| compound | case | functional | remark | result |
|---|---|---|---|---|
| isolated neutral Co–Tc atom pair | lowest-energy state found, zero impact parameter, as a function of c.m. collision energy | scalar-relativistic MP2 | not checked against measurements; less sure, as one determinant describes the pair poorly; far from CCSD(T), as second order isn't enough | internuclear separation at closest approach for E = 1 eV 1.508 Å; internuclear separation at closest approach for E = 3 eV 1.450 Å; internuclear separation at closest approach for E = 30 eV 1.206 Å |
| isolated neutral Al–Ar atom pair | lowest-energy state found, zero impact parameter, as a function of c.m. collision energy | scalar-relativistic ωB97M-V | not checked against measurements | internuclear separation at closest approach for E = 1000 eV 0.4201 Å; internuclear separation at closest approach for E = 3000 eV 0.2546 Å |
| isolated neutral He–Fe atom pair | lowest-energy state found, zero impact parameter, as a function of c.m. collision energy | scalar-relativistic LDA | not checked against measurements | internuclear separation at closest approach for E = 1000 eV 0.2188 Å; internuclear separation at closest approach for E = 3000 eV 0.1177 Å |
| isolated neutral O–Y atom pair | lowest-energy state found, zero impact parameter, as a function of c.m. collision energy | scalar-relativistic r2SCAN | not checked against measurements | internuclear separation at closest approach for E = 1 eV 1.317 Å; internuclear separation at closest approach for E = 3 eV 1.280 Å; internuclear separation at closest approach for E = 10 eV 1.187 Å; internuclear separation at closest approach for E = 30 eV 1.039 Å; internuclear separation at closest approach for E = 100 eV 0.839 Å; internuclear separation at closest approach for E = 300 eV 0.644 Å |
| isolated neutral Ge–Nb atom pair | lowest-energy state found, zero impact parameter, as a function of c.m. collision energy | scalar-relativistic CCSD(T) | not checked against measurements | internuclear separation at closest approach for E = 1000 eV 0.616 Å; internuclear separation at closest approach for E = 3000 eV 0.4386 Å |
| isolated neutral Pd–Bi atom pair | lowest-energy state found, zero impact parameter, as a function of c.m. collision energy | scalar-relativistic ωB97M-V | not checked against measurements | internuclear separation at closest approach for E = 300 eV 1.019 Å; internuclear separation at closest approach for E = 1000 eV 0.763 Å; internuclear separation at closest approach for E = 3000 eV 0.560 Å |
| an isolated pair of neutral Fe and Ga atoms | lowest electronic state found, head-on collision, by centre-of-mass energy | scalar-relativistic LDA | not checked against measurements | internuclear separation at closest approach for E = 1 eV 1.681 Å; internuclear separation at closest approach for E = 3 eV 1.596 Å; internuclear separation at closest approach for E = 10 eV 1.431 Å; internuclear separation at closest approach for E = 30 eV 1.223 Å; internuclear separation at closest approach for E = 100 eV 0.977 Å; internuclear separation at closest approach for E = 300 eV 0.756 Å |
| isolated neutral Au–Pb atom pair | lowest-energy state found, zero impact parameter, as a function of c.m. collision energy | scalar-relativistic MP2 | not checked against measurements; lacks spin-orbit coupling, which matters here | internuclear separation at closest approach for E = 1 eV 2.025 Å; internuclear separation at closest approach for E = 3 eV 1.946 Å; internuclear separation at closest approach for E = 10 eV 1.789 Å; internuclear separation at closest approach for E = 30 eV 1.586 Å; internuclear separation at closest approach for E = 100 eV 1.322 Å |
| an isolated pair of neutral Ag and Sn atoms | lowest electronic state found, head-on collision, by centre-of-mass energy | scalar-relativistic MP2 | not checked against measurements | internuclear separation at closest approach for E = 1 eV 2.007 Å; internuclear separation at closest approach for E = 3 eV 1.900 Å; internuclear separation at closest approach for E = 10 eV 1.712 Å; internuclear separation at closest approach for E = 30 eV 1.490 Å; internuclear separation at closest approach for E = 100 eV 1.227 Å; internuclear separation at closest approach for E = 300 eV 0.974 Å |
| isolated neutral Se–Br atom pair | lowest-energy state found, zero impact parameter, as a function of c.m. collision energy | scalar-relativistic MP2 | not checked against measurements | internuclear separation at closest approach for E = 1000 eV 0.612 Å |
| isolated neutral H–Pd atom pair | lowest-energy state found, zero impact parameter, as a function of c.m. collision energy | scalar-relativistic MP2 | not checked against measurements | internuclear separation at closest approach for E = 1000 eV 0.1922 Å; internuclear separation at closest approach for E = 3000 eV 0.1032 Å |
| isolated neutral Te–Lu atom pair | lowest-energy state found, zero impact parameter, as a function of c.m. collision energy | scalar-relativistic PBE0 | not checked against measurements | internuclear separation at closest approach for E = 1000 eV 0.737 Å; internuclear separation at closest approach for E = 3000 eV 0.543 Å |